Computed values

According to r²SCAN, YCo2RhSi2(110) (space group Imma) (top layer half a layer of Rh, then Si) has a work function φ of 4.39 eV.
At the r²SCAN level, the (011) surface of Sr2Pt2Cd (space group Immm) (ending in Cd over Pt) shows a work function φ of 3.45 eV.